Q: What does B1WC give for ZnCdSn2O6 (R3)?
A: The volume per atom is 12 A^3/atom.